Formula & Case & Functional & Remark & Electric field across the film thickness (negative when opposing the polarisation) [MV/cm] \\
\hline
short-circuited metal-insulator-metal stack (metal: Ag(111), insulator: wurtzite ZnO(0001)) & 8 cation layers, fcc silver pseudomorphic to the film, single ferroelectric domain, abrupt junctions & PBEsol on r2SCAN+rVV10 geometries & not checked against measurements; sensitive to the k-mesh; a band edge is near the Fermi level in r2SCAN+rVV10, so carriers may spill into the film & -1.5 \\
a shorted capacitor of polar (Pca21) Hf0.5Zr0.5O2 (001) between N-ended TiN(111) electrodes & 8 cation planes thick, ordered alloy, rock-salt TiN strained to fit the film, abrupt single-domain model, polarization counted from cubic fluorite & r2SCAN+rVV10 & not checked against measurements; an electrode reconstructed & 8.7 \\
short-circuited Rh(111)/Hf$_{0.5}$Zr$_{0.5}$O$_{2}$(111)/Rh(111) capacitor with the film in the ferroelectric Pca2_1 phase & 6 cation planes thick, ordered alloy, fcc Rh strained to fit the film, abrupt single-domain model, polarization counted from cubic fluorite, with 1 O removed for each outermost cation at its top interface, polarized away from the top interface & LDA on r2SCAN+rVV10 geometries & not checked against measurements & 2.7 \\
a shorted capacitor of polar (Pca21) Hf0.5Zr0.5O2 (111) between Pt(111) electrodes & 6 cation planes thick, ordered alloy, fcc Pt strained to fit the film, abrupt single-domain model, polarization counted from cubic fluorite, with 1/2 O added and 1/2 H added for each outermost cation at its top interface, polarized toward the top interface & PBEsol on r2SCAN+rVV10 geometries & not checked against measurements; an electrode reconstructed & 1.7 \\
short-circuited metal-insulator-metal stack (metal: Nb(111), insulator: wurtzite AlN(0001)) & film: 8 cation layers, single domain, electrodes: BCC Nb strained to film, interfaces: abrupt & r2SCAN+rVV10 & not checked against measurements; an electrode reconstructed & 1.2 \\
a shorted capacitor of wurtzite ZnO (0001) between W(110) electrodes & 8 cation planes thick, bcc W strained to fit the film, single domain & r2SCAN+rVV10 & not checked against measurements; an interface reacted; sensitive to the k-mesh; a band edge is near the Fermi level in r2SCAN+rVV10, so carriers may spill into the film & 1.0 \\
short-circuited metal-insulator-metal stack (metal: W(110), insulator: wurtzite Ga$_{0.67}$Sc$_{0.33}$N(0001)) & 8 cation planes thick, ordered alloy with zigzag chains of the minority cation, bcc W strained to the film, single domain & r2SCAN+rVV10 & not checked against measurements; an interface reacted & 3.7 \\
shorted metal-ferroelectric-metal structure of Pca2_1 Hf$_{0.5}$Zr$_{0.5}$O$_{2}$(001) with W(110) as top and bottom electrodes & 8 cation planes thick, ordered alloy, bcc W strained to fit the film, single domain, polarization counted from cubic fluorite, with Ga in place of all the outermost cations and 1/2 O removed for each outermost cation at its top interface, polarized toward the top interface & r2SCAN+rVV10 & not checked against measurements; an interface reacted & 1.9 \\